Calculated properties

Compound & Case & Functional & Remark & Result \\
\hline
aqueous oxidation of the Si-H bond of Si-H at a corner of a ten-atom cage cut from silicon and capped with H, as on a (111) face (a cluster model of silicon) by H2O2 with HCl & 3 further explicit waters, etchant at 1 mol/L, its parts already together, one-step oxidation & ωB97M-V/SMD//B3LYP-D4 & this method missed its lab check & Gibbs energy of the reactant complex relative to the separated reactants (25 °C) 31.5 kJ/mol; Gibbs energy of the product complex relative to the separated reactants (25 °C) -392.9 kJ/mol \\
aqueous cleavage of the Si-O bond of Si(OH)3-OAs(OH)2 (a cluster model of arsenic-doped oxide) by F⁻ with NH4⁺ & 3 further explicit waters, etchant at 1 mol/L, its parts already together, associative path & PBE0-D3(BJ)/SMD//B3LYP-D4 & this method missed its lab check & Gibbs energy of the reactant complex relative to the separated reactants (25 °C) -1.1 kJ/mol; Gibbs energy of the first transition state relative to the separated reactants (Si-F forms, 25 °C) 38.0 kJ/mol; Gibbs energy of the intermediate relative to the separated reactants (adduct, 25 °C) 22.7 kJ/mol; Gibbs energy of the second transition state relative to the separated reactants (Si-O breaks, 25 °C) 45.0 kJ/mol; Gibbs energy of the product complex relative to the separated reactants (25 °C) 14.2 kJ/mol \\